First-principles data

inverse perovskite Ti3InN was studied in PBEsol+DMFT at 600 K with a fixed double counting, paramagnetic, where its Eg (DMFT, paramagnetic) equals 0.0 eV, its correlation-induced mass enhancement calculated with DMFT equals 1.33, its DMFT electronic specific heat coefficient per formula unit equals 14.8 mJ/(mol K²), its largest equal-time local moment along one axis in DMFT equals 1.62 μB and its largest long-lived local moment of the paramagnet along a single axis from dynamical mean-field theory equals 0.27 μB.

Within DFT (r2SCAN), γ-NaBH4 is found to have a density ρ of 1.18 g/cm3, a decomposition energy (negative if stable) of -82 meV/atom and a cohesive energy of 3.15 eV/atom. Experiment gives NaBH4 (phase not stated) a density of 1.07 g/cm³ (298 K, cubic crystals).

Within PBEsol+DMFT at 600 K with a fixed double counting, paramagnetic, V4GaC3 (space group P63/mmc) is found to have an Eg (DMFT, paramagnetic) of 0.0 eV, a correlation-induced mass enhancement calculated with DMFT of 1.21, a DMFT electronic specific heat coefficient per formula unit of 7.5 mJ/(mol K²), a largest equal-time local moment along one axis in DMFT of 1.78 μB and a largest long-lived local moment of the paramagnet along a single axis from dynamical mean-field theory of 0.11 μB.

Within DFT (r2SCAN), ZrRh6Ge3P (space group P-6m2) is found to have a net magnetic moment μ of 0.00 Bohr magnetons per atom.

Within G₀W₀@HSE06, DyWB4 (space group Pbam) (remark: 4f levels left out) is found to have a lowest direct QP gap from one-shot GW starting from HSE06 of 0.58 eV and a difference between the lowest direct and fundamental band gaps (E_dir − Eg) from G₀W₀ on top of HSE06 of 0.15 eV.

Sc(CH3PO3)F·H2O (space group P212121) was studied in DFT (r2SCAN), where its density ρ equals 2.20 g/cm3, its decomposition energy (negative if stable) equals 30 meV/atom and its cohesive energy equals 4.81 eV/atom.

PtCrO4 (space group Cmmm) was studied in DFT (r2SCAN), where its highest magnetic moment on any atom equals 1.93 μB, its μ_0M_s equals 0.38 T and its energy advantage of parallel spin alignment over the best alternative arrangement equals 14 meV per magnetic atom.

SrGa2S4 (space group Cccm) was studied in DFT (r2SCAN), where its formation energy per atom equals -1.36 eV/atom.